DFT results

Hf$_5$MnCo$_4$ intermetallic in P4/mmm, no. 123
functional: r2SCAN
cell volume per atom: 15.8 Å^3/atom

barium nickel iridium silicide BaNiIrSi$_2$ in I$\bar{4}$m2, no. 119
functional: r2SCAN
plasma frequency ω$_p$: 3.55 eV
root-mean-square Fermi velocity: 4.48 ×10⁵ m/s
resistivity–mean free path product (ρλ): 18.7 ×10⁻¹⁶ Ω m²
minimum unscreened plasma frequency: 1.89 eV
ω$_p$,max: 4.13 eV
ρλ along the most favorable axis: 13.9 ×10⁻¹⁶ Ω m²